Computed values

According to r2SCAN, Y4Au2O (I4/mmm) has a modulus of rigidity (G) of 31 GPa and a Young modulus of 83 GPa.
At the r2SCAN+rVV10 level, MgHgSn2P4 (I-4, tetragonal) shows an enthalpy of formation of -0.20 eV per atom.
According to r2SCAN+rVV10, SrIBr2 (C2/m, monoclinic) has a net magnetic moment μ of 0.00 μB/atom.
At the HSE06 level, andalusite-type Al2GeO5 shows a net magnetic moment μ of 0.00 μB/atom.
At the r2SCAN level, Ca2RuIrO6 (C2/m) shows a calculated smallest direct gap of 0.27 eV.
At the r2SCAN level, the (0 1 1) facet of MgCrO4 (Cmcm, orthorhombic) (spin polarization neglected) shows a surface formation energy of 0.55 J/m^2.
At the r2SCAN level, Ga2Ti5N3 (R-3m) shows a net magnetic moment μ of 0.00 μB/atom.
At the r2SCAN level, Tm2IrGa3 (P63/mmc, hexagonal) shows a calculated density of 10.79 g/cm3, an E_hull (compound itself excluded from the hull) of 15 meV atom⁻¹ and a N(E_F) of 0.30 per eV per atom.
At the r2SCAN level, the (1 1 6) facet of MnPd5Zn2 (I4/mmm, tetragonal) shows a surface formation energy of 1.59 J/m^2.
At the HSE06 level, CsPr2Ag3Te5 (Cmcm, orthorhombic) (remark: 4f levels left out) shows a calculated smallest direct gap of 1.74 eV.
According to PBEsol, NaCl-type PaN has a calculated density of 13.79 g/cm3, an E_hull (compound itself excluded from the hull) of -258 meV atom⁻¹ and a N(E_F) of 0.56 per eV per atom.
At the LAK level, MgZnSi2P4 (I-4, tetragonal) shows an atomic volume of 20.2 Å^3/atom.
At the r2SCAN+rVV10 level, the (110) surface of Hg4Te3Se (Pmn21) shows a surface formation energy of 0.22 J/m^2.
According to PBEsol+DMFT at 600 K with a fixed double counting, PrCo2In (Pmma, orthorhombic) (remark: 4f levels left out) has a DMFT magnetic-ion character of the band-edge states (lesser of the two edge values, 0 if there is no gap or a broad band defines it) of 0.00 %.
According to r2SCAN+U, MnCrF5 (C2/c, monoclinic) (remark: the magnetic order is undecided) has a net magnetic moment μ of 1.14 μB/atom.
At the HSE06 level, Sr2O(CN2) (Pnma) shows a calculated smallest direct gap of 5.06 eV.